First-principles data

Formula  Space group  Case  Functional  IP [eV]
Si2CN4  Aea2, no. 41  (100) facet, t_film = 5.5 Å  HSE06@PBE  7.30